DFT results

a-HfO2 with an OH site density of 6.7 sites/nm², reaction O-H* + Ru(tmm)(CO)3 → O-Ru(CO)3(tmm·H)* (Ru(tmm)(CO)3 = tricarbonyl(trimethylenemethane)ruthenium) at a full inhibitor layer of (dimethylamino)trimethylsilane (bound by SiMe3(NMe2) + H* → SiC3H9* + C2H7N; 2.5 per nm²), less one molecule per cell,, lateral cell area: 1.19 nm²; ωB97M-V//r2SCAN+rVV10 (remark: not checked against measurements; one patch of a glass that a learned potential made); transition-state energy (relative to the separated reactants) 1.06 eV; activation barrier (from the adsorbed state) 1.91 eV; shift of the transition-state energy by the inhibitor (inhibited less uninhibited surface, each at its best site) 0.51 eV; reaction energy (from the separated reactants to the adsorbed products) -0.36 eV
ordered Ga0.125Al0.875N (space group No. 8), boron substituting for nitrogen, ordered alloy, 4b site with 3 Al and 1 Ga nearest neighbors at an average distance of 1.90 Å; DD-RSH-CAM (remark: this charge state isn't settled); distance from the B atom to its nearest neighbour, Ga (charge 0) 1.99 Å; displacement of the B atom from the lattice site (charge 0) 0.08 Å; distance from the B atom to its nearest neighbour, Ga (charge -1) 1.96 Å; displacement of the B atom from the lattice site (charge -1) 0.05 Å; distance from the B atom to its nearest neighbour, Ga (charge -2) 1.93 Å; displacement of the B atom from the lattice site (charge -2) 0.08 Å
gas-phase abstraction reaction of MoBr4 with SiH3 to give MoBr3 and SiH3Br; CCSD(T)//ωB97X-D3(BJ) (remark: the same calculation in ωB97M-V missed its lab check on transition metals' reaction enthalpies); reaction enthalpy at 298 K -110.5 kJ/mol
magnesium at the Σ13 (320) symmetric tilt boundary about the [001] axis in fcc copper, on Cu sites, solute coverage 4.34 atoms/nm²; r2SCAN; shortest Mg-Cu distance 2.69 Å; Bader charge of the Mg solute 1.59 e; expansion normal to the boundary, relative to the clean one 0.23 Å
AlN(10-10), with one OH on each top Al and one H on each top N, after replacing 6.5 OH per nm² by Cl, reaction OH(surface) + HCl(g) → Cl(surface) + H2O(g), lateral cell area of 0.93 nm²; rev-vdW-DF2//r2SCAN+rVV10 (remark: not checked against measurements; the starting surface has a lower form); mean reaction energy (from zero up to this coverage) -0.02 eV; mean reaction energy (from 4.3 per nm² up to this coverage) 0.11 eV
gaseous OBr2, name: oxygen dibromide; ωB97M-V//ωB97X-D3(BJ); change in the cation's energy on relaxing from the neutral's geometry -0.09 eV; change in the anion's energy on relaxing from the neutral's geometry -1.00 eV
W(CO)(NO) → W(CO) + NO (gas phase); CCSD(T)//ωB97X-D3(BJ) (remark: not checked against measurements; a large triples correction; spin-contaminated; a ground state's spin is unsure); bond dissociation energy at 0 K 3.56 eV
Cu_n (n = 5) on O-precovered Mo(110) (½ ML O in threefold hollows, 2×1 periodicity), lowest-lying isomer found, unreacted with the support; r2SCAN+rVV10 (remark: this method missed its lab check; a larger cell may hold a lower, longer shape); binding energy per atom against isolated adatoms (positive if bound) 0.32 eV; energy to detach one atom as an isolated adatom 0.37 eV; energy per atom relative to the bulk metal 0.81 eV; binding energy per atom against free atoms (positive if bound) 3.32 eV
gas-phase reaction MgMe2 + NH3 → MgMe(NH2) + CH4; CCSD(T)//PBE0-D3(BJ) (remark: not checked against measurements; the barrier from the reactants' complex may be much higher); activation enthalpy at 298 K (one step, from separated reactants) 14.4 kJ/mol
the reaction CH2NH2* → CH2* + NH2* on Si/Ti-terminated C54-TiSi2(131) (axes a < b < c); harmonic transition-state theory on r2SCAN+rVV10//rev-vdW-DF2 (remark: the same calculation in rev-vdW-DF2 missed its lab check on barriers); log10 of the forward rate constant in s⁻¹ (200 °C) 4.7; log10 of the forward rate constant in s⁻¹ (300 °C) 6.2; log10 of the forward rate constant in s⁻¹ (400 °C) 7.3; log10 of the backward rate constant in s⁻¹ (300 °C, per site at unit coverages) -2.2
loss of Cl from the adsorbed amidinate complex Al(Me-amd)Cl to form Al(Me-amd)* + Cl* on RhAl(110) with a mixed Al–Rh top layer, Me-amd: N,N'-dimethylacetamidinate; harmonic transition-state theory on RPBE//rev-vdW-DF2; log10 of the forward rate constant in s⁻¹ (200 °C) 13.0; log10 of the forward rate constant in s⁻¹ (300 °C) 13.1; log10 of the forward rate constant in s⁻¹ (400 °C) 13.1; log10 of the backward rate constant in s⁻¹ (300 °C, per site at unit coverages) 10.1
O⁻ production by DEA to gas-phase CoOCl2 with CoCl2 as the neutral fragment; CCSD(T)//ωB97X-D3(BJ) (remark: not checked against measurements; some of this molecule's thresholds have a large triples correction); thermochemical threshold energy at 0 K 0.61 eV
Al2O3 (amorphous, 7.2 surface OH per nm²), Cl atom (bonded to Ta) of intact adsorbed TaCl5, at a coverage of 0.90/nm²; PBEsol ΔSCF on r2SCAN+rVV10 geometries (remark: its lab check passed, but had no case like this; one small patch, and a learned potential made the glass; the surface is metastable, as it has a lower form; a bond of the surface opens); core-level Cl 2p3/2 binding energy (from the vacuum level of the adsorbate-free surface, calibrated to one measured line) 202.75 eV
non-crystalline Si3N4 with 4.3 surface NH2 and 4.3 surface NH per square nanometer, MoO2Cl2 adsorbed on a full inhibitor layer of hexafluoroacetylacetone (enol) (bound by Hhfac + NH2* → C5HO2F6* + NH3; 1.7 per nm²), lateral cell area: 1.16 nm²; rev-vdW-DF2//r2SCAN+rVV10 (remark: not checked against measurements; one patch of a glass that a learned potential made; the slab has a lower form); molecular adsorption energy (negative if bound) -0.33 eV
second transition state in the aqueous cleavage of the Si-O bond of SiH(OH)2-OSiH3 (a cluster model of hydrogen silsesquioxane) by water, 3 further explicit waters, in pure water, associative path; at this point: Si-O breaks and H transfer; B3LYP-D4/C-PCM; Si-O distance (bond to the leaving group) 1.904 Å; magnitude of the imaginary frequency 559 cm-1
alpha-quartz SiO2 (space group P3221), C on Si's site next to interstitial K, charge 0, C1 symmetry; RPBE at r2SCAN's lattice; bond length C-O (the shortest at the defect) 1.331 Å
Ga2O3 (space group No. 12), slip on (-201) with slip vector [010], cut between planes with d = 1.07 Å, axes chosen so that a > c > b; HSE06 on r2SCAN geometries (remark: not checked against measurements); unstable stacking fault energy (also relaxed sideways) 811 mJ/m²
OZn, nitrogen substituting for oxygen, minimum-energy configuration at every charge state; r2SCAN (remark: not checked against measurements); transition level above valence band (0/-1) 0.68 eV; pressure coefficient of the transition level's height above the valence band (0/-1) 0 meV/GPa; pressure coefficient of the transition level's depth below the conduction band (0/-1) 11 meV/GPa [experiment: OZn (P63mc): defect level above the valence band = 1.6 eV (for N, deep acceptor, (0/-1) transition, N on O site, photo-EPR)]
InGaZnO4 in a low-density amorphous state at 5.53 g/cm³, In atom (bonded to 6 O at 2.04 to 2.59 Å), melt-quench model no. 4, without defects; r2SCAN with semicore states (remark: such values missed their lab check, which had only other elements; a learned potential made the glass); quadrupole coupling C_Q of ¹¹⁵In -419 MHz
second transition state in the aqueous cleavage of the Si-O bond of Si(OH)3-OB(OH)2 (a cluster model of borosilicate glass) by water (helped by H3PO4), 3 further explicit waters, etchant at 1 mol/L, associative path; at this point: 2 H transfers; ωB97M-V/SMD//B3LYP-D4; Si-O Wiberg bond order (bond to the leaving group) 0.47; intrinsic atomic orbital charge on the central Si 1.87 e; intrinsic atomic orbital charge on the leaving O -0.83 e
reaction Zn(C2H5)(acac)* → Zn(acac)* + C2H5* on Ru(0001), acac: acetylacetonate; harmonic transition-state theory on r2SCAN+rVV10//rev-vdW-DF2 (remark: the same calculation in rev-vdW-DF2 missed its lab check on barriers); log10 of the forward rate constant in s⁻¹ (200 °C) 10.2; log10 of the forward rate constant in s⁻¹ (300 °C) 10.7; log10 of the forward rate constant in s⁻¹ (400 °C) 11.0; log10 of the backward rate constant in s⁻¹ (300 °C, per site at unit coverages) 7.8; log10 of the reaction probability per collision from the gas (300 °C) 0.0
gas-phase reaction AuMe(SMe2) → AuMe + Me2S; PBE0-D3(BJ) (remark: this method missed its lab check); bond dissociation enthalpy at 298 K 135.5 kJ/mol; reaction entropy at 298 K and 1 bar 139 J/(mol K)
α-quartz GeO2 (space group P3121), interstitial H, charge 0, spin 1/2, about C1 symmetry, nucleus: O with 2 Ge at 1.73 to 1.78 Å, 1.78 Å from the atom with the most spin; r2SCAN on HSE06 geometries (remark: this charge is never the stable one); quadrupole coupling eQVzz/h of ¹⁷O -7.25 MHz; net spin on the atom (in its Voronoi cell) 0.040 electrons
AbA BaB AbA BaB AbA-stacked 5-layer WS2, stacking sequence read from the bottom up, capital letters denote anions; rev-vdW-DF2 with spin-orbit coupling (remark: not checked against measurements); calculated band gap 1.01 eV
Br on Se's site in free-standing monolayer InSe; dielectric-dependent range-separated hybrid r2SCAN (remark: a shallow level, mostly set by the cell's size; depends on the cell's size; such values missed their lab check); transition level above valence band (+1/0) 2.42 eV; transition level below conduction band (+1/0) 0.76 eV; transition level relative to the vacuum level (+1/0) -4.53 eV
gaseous Hf(NH2)(NMe2), name: amido(dimethylamido)hafnium; CCSD(T)//ωB97X-D3(BJ) (remark: not checked against measurements; more diffuse functions might bind the anion more); adiabatic electron affinity 0.05 eV; anion vertical detachment energy 0.12 eV
the aqueous cleavage of the Si-O bond of Si(OH)2F-OSiH3 (a cluster model of SiO2) by NH3, 3 further explicit waters, etchant at 1 mol/L, associative path; r2SCAN-D4/SMD//B3LYP-D4 (remark: this method missed its lab check; the change with temperature is unreliable); log10 of the Eyring rate per bond in s⁻¹ (80 °C, 1 mol/L of etchant) -1.3
Al(CH3)3F* → Al(CH3)2F* + CH3* on Al-terminated RuAl(100); harmonic transition-state theory on RPBE//rev-vdW-DF2 (remark: the saddle has no imaginary mode on a rigid slab); log10 of the forward rate constant in s⁻¹ (200 °C) 11.8; log10 of the forward rate constant in s⁻¹ (300 °C) 11.9; log10 of the forward rate constant in s⁻¹ (400 °C) 12.0; log10 of the backward rate constant in s⁻¹ (300 °C, per site at unit coverages) 6.6
the gas-phase dissociation SF3Cl⁺ (in loosely held pieces) → SF2Cl⁺ + F; ωB97M-V//ωB97X-D3(BJ) (remark: not checked against measurements); dissociation energy at 0 K 1.48 eV
cubic AsB, chlorine interstitial, under the most favourable growth conditions for the dopant, Δμ_Cl = -1.41 eV relative to the elemental phase; r2SCAN with HSE06 band edges (remark: a lower state may be missing; not checked against measurements); formation energy with Fermi level at valence band top (charge +1) 6.95 eV; formation energy with Fermi level in mid gap 7.86 eV
gaseous MoCl4I, name: tetrachloroiodomolybdenum; PBE0-D3(BJ)//ωB97X-D3(BJ) (remark: not checked against measurements; a ground state's spin is unsure); adiabatic ionization energy 8.91 eV
diamond cubic Si (space group Fd-3m), Sn on Si's site, charge 0, atom: Si with 3 Si at 2.34 Å and 1 Sn at 2.53 Å, 2.5 Å from the defect; r2SCAN ΔSCF (remark: such values missed their lab check; one k-point can split like atoms by about 0.3 eV; the frozen core may make Si's shifts 10 to 20% too large); core-level Si 2p binding-energy shift (relative to the perfect crystal) -0.15 eV; initial-state part of the Si 2p shift (relative to the perfect crystal) -0.10 eV; final-state (screening) part of the Si 2p shift (relative to the perfect crystal) -0.05 eV